crystal & system & theory & remark & adsorption energy E_ads (negative = exothermic) [eV] \\
\hline
Zr(NMe2)4 adsorbed on aminated monoclinic HfO2(001), with 3.8 bridging NH2 and 3.8 bridging OH per nm² & molecular adsorbate, areal density 0.95 nm⁻² & rev-vdW-DF2//r2SCAN+rVV10 & not checked against measurements; partly dissociated, with a bond stretched by over 18%; the surface is metastable, as it has a lower form & -1.03 \\